Within PBEsol+U+V (U and V by linear response), NiAs2O4 (space group P4_2/mbc) (element: Ni) is found to have a highest PBEsol+U+V on-site magnetic moment of 1.70 μ_B.